InGaAlN$_3$ (Cm, no. 8), -1.2% strain applied along the [100] axis
functional: DFT (PBE)
average volume per atom: 12.6 Å³ per atom